monoclinic BaNbSbO6 (space group Pc) by r2SCAN meta-GGA -> total (electronic + ionic) dielectric constant 23.9
Li2YCu2As2 (space group R-3m) by DFT (PBEsol) -> volume 15.3 A^3/atom
L12 LiAl3 by r2SCAN meta-GGA -> ρ_calc 2.28 g/cm³, ΔE vs. competing phases 13 meV atom⁻¹, atomisation energy per atom 3.17 eV atom⁻¹, density of states at the Fermi energy 0.30 per eV per atom
trigonal TaBeAl3C4 (space group P-3m1) by r2SCAN meta-GGA -> calculated VBM–CBM gap 0.00 eV